{"formula": "Si0.5Ge0.5(100)-(2×1), with one H on each dimer atom, then modified (H replaced by Cl: 6.5 per nm²)", "case": "recoil ejection of GeCl from the surface, kick along the outward normal to the group GeCl as a whole, which has 2 Ge-Ge and 1 Ge-Si bonds to the surface and whose Ge lies 2.05 Å below the highest atom, 1.22 nm² cell at 0 K, one trajectory after a recoil of 7.012 eV", "xc": "r2SCAN molecular dynamics", "rise of the GeCl (at 171.88 fs) [Å]": 3.53, "rise of the GeCl (at 215.6 fs) [Å]": 4.01}